First-principles data

wolframite-type gallium niobate / PBEsol / static dielectric constant ε0 26
monoclinic AgGeNS (C2/c) / r²SCAN (remark: doubtful) / static dielectric constant ε0 9
monoclinic Ba2La2Ag2SeS5 (Cm), on the lattice of Sr2La2Ag2SeS5 / PBEsol (remark: doubtful) / static dielectric constant ε0 15
rhombohedral K2Rb2SeTe (R3m) / r2SCAN+D3(BJ) / static dielectric constant ε0 6
LiNbO3-type zinc metagermanate / PBEsol / static dielectric constant ε0 19
AlIn3P4 (P-43m), -1% uniaxial strain along [111] / r²SCAN / static dielectric constant ε0 12
wurtzite-derived Zn3MoN4 / r²SCAN / static dielectric constant ε0 14
Ba4As2HBr (R-3m), +1.5% biaxial strain in the (0001) plane / PBEsol (remark: doubtful) / static dielectric constant ε0 20
tetragonal sodium lithium tantalum sulfide (Na2LiTaS4) (P-42m) / r²SCAN / static dielectric constant ε0 3
tetragonal lithium indium diselenide (I-42d), on the lattice of LiGaSe2 / r2SCAN+D4 / static dielectric constant ε0 8 [experiment: unstrained LiInSe2 (orthorhombic, Pna21): static permittivity = 8.5]
triclinic lanthanum yttrium sulfide (La3YS8) (P1) / r²SCAN / static dielectric constant ε0 12
monoclinic BaIn2TeSe3 (C2) / PBEsol / static dielectric constant ε0 13
tetragonal strontium scandium sulfide (SrSc2S4) (I422) / PBEsol / static dielectric constant ε0 13
monoclinic CaZrSi2O7 (C2) / PBEsol / static dielectric constant ε0 12
tetragonal Cs2HfCl4Br2 (I4/mmm) / r2SCAN+D3(BJ)-ATM / static dielectric constant ε0 6
orthorhombic zirconium palladium bismuth arsenide (Zr3Pd4Bi3As) (I222) / PBEsol (remark: doubtful) / static dielectric constant ε0 25
rhombohedral Na2CaGeCl6 (R3), -0.75% biaxial strain in the (0001) plane / PBEsol / static dielectric constant ε0 12
rhombohedral sodium strontium tin chloride (Na2SrSnCl6) (R3) / PBEsol / static dielectric constant ε0 10
InAlPSb (Cm) / PBEsol (remark: doubtful) / static dielectric constant ε0 15
orthorhombic indium hafnium fluoride (InHfF5) (Imm2) / r²SCAN / static dielectric constant ε0 12
baddeleyite-type hafnium oxide, +4.5% shear strain between [100] and [010] / PBEsol / static dielectric constant ε0 19 [experiment: unstrained HfO2 (monoclinic, P21/c): static permittivity = 17]
orthorhombic Cs2MgBrClI2 (Immm) / r²SCAN / static dielectric constant ε0 9
monoclinic SrN3I (P2_1/m) / r²SCAN / static dielectric constant ε0 13
orthorhombic Ba2Sr2SSe3 (Pmmm) / r2SCAN+D3(BJ)-ATM / static dielectric constant ε0 13
monoclinic yttrium indium copper oxide (Y2InCu3O6) (C2/m), at 8 GPa / r²SCAN / static dielectric constant ε0 9
tetragonal lutetium chromium oxide (Lu2CrO6) (I-42m), +1.5% shear strain between [110] and [001] / PBEsol / static dielectric constant ε0 13
HfSiO4 (P4/nbm) / PBEsol / static dielectric constant ε0 16 [experiment: HfSiO4 (amorphous): static permittivity = 15]
hexagonal lutetium copper oxide (LuCuO2) (P6_3/mmc) / r²SCAN / static dielectric constant ε0 10
orthorhombic rubidium strontium tantalum oxide (RbSr2TaO5) (Immm) / PBEsol / static dielectric constant ε0 21
Rb2MgGeO4 (I-4) / PBEsol / static dielectric constant ε0 9
orthorhombic calcium magnesium tin oxide (CaMgSn2O6) (Imm2) / r²SCAN / static dielectric constant ε0 23
tetragonal Li3SbTe4 (I-42m) / r2SCAN+D3(BJ)-ATM (remark: doubtful) / static dielectric constant ε0 9